Calculated properties

4H-SiC (P63mc), Sc on Si's site next to interstitial C, 4H polytype, charge -2, spin 1/2, on the quasi-cubic site of Si, about Cs symmetry, nucleus: Si with 5 C at 1.86 to 1.94 Å, 1.86 Å from the atom with the most spin by DD-PBE0 on HSE06 geometries (remark: the isotropic part lacks core polarization) → Si-29 contact hyperfine constant 30.3 MHz, ²⁹Si anisotropic hyperfine parameter b (with A∥ = a + 2b) -1.46 MHz